Computed values

Formula & Space group & Method & Lowest zone-centre optic mode frequency (negative when imaginary) [cm^-1] \\
\hline
C2 In13 & R-3m, No. 166 & PBEsol & 16.83 \\